{"formula": "SrAu4ZnAl2", "sg": "R-3m", "xc": "r2SCAN", "width of the hyperbolic frequency range [eV]": 0.00, "mean ε2 over 800–2500 nm (interband only, no Drude term)": 43}
{"formula": "Mg₈Au₂In", "sg": "C2/m, no. 12", "xc": "r2SCAN", "width of the hyperbolic frequency range [eV]": 0.00, "mean ε2 over 800–2500 nm (interband only, no Drude term)": 57}
{"formula": "Fr2Rh3O4", "sg": "Fmmm", "xc": "r2SCAN", "width of the hyperbolic frequency range [eV]": 0.88, "mean ε2 over 800–2500 nm (interband only, no Drude term)": 4.3}
{"formula": "Y₂Ni₂In", "sg": "P4/mbm, no. 127", "xc": "r2SCAN", "width of the hyperbolic frequency range [eV]": 0.00, "mean ε2 over 800–2500 nm (interband only, no Drude term)": 41}
{"formula": "Ba₂Au₃ZnIn₄", "sg": "P4̄m2, no. 115", "xc": "r2SCAN", "width of the hyperbolic frequency range [eV]": 0.00, "mean ε2 over 800–2500 nm (interband only, no Drude term)": 26}
{"formula": "Y₈IrIn₂", "sg": "C2/m, no. 12", "xc": "r2SCAN", "width of the hyperbolic frequency range [eV]": 0.00, "mean ε2 over 800–2500 nm (interband only, no Drude term)": 36}
{"formula": "Ba₂Au₃In₆", "sg": "P6̄2m, no. 189", "xc": "r2SCAN", "width of the hyperbolic frequency range [eV]": 0.00, "mean ε2 over 800–2500 nm (interband only, no Drude term)": 44}
{"formula": "La₆BiAs₂S₃", "sg": "C2/m, no. 12", "xc": "r2SCAN+rVV10", "width of the hyperbolic frequency range [eV]": 0.00, "mean ε2 over 800–2500 nm (interband only, no Drude term)": 4.5}
{"formula": "YCuBN", "sg": "P4/nmm", "xc": "r2SCAN", "width of the hyperbolic frequency range [eV]": 0.00, "mean ε2 over 800–2500 nm (interband only, no Drude term)": 16}
{"formula": "Ba₅AgAu₄", "sg": "P4/mmm, no. 123", "xc": "r2SCAN", "width of the hyperbolic frequency range [eV]": 0.00, "mean ε2 over 800–2500 nm (interband only, no Drude term)": 3.9}
{"formula": "NiAuSi₂", "sg": "P3̄m1, no. 164", "xc": "r2SCAN", "width of the hyperbolic frequency range [eV]": 0.42, "mean ε2 over 800–2500 nm (interband only, no Drude term)": 28}
{"formula": "Sc₂CuZn₅", "sg": "Cmcm, no. 63", "xc": "r2SCAN", "width of the hyperbolic frequency range [eV]": 0.00, "mean ε2 over 800–2500 nm (interband only, no Drude term)": 52}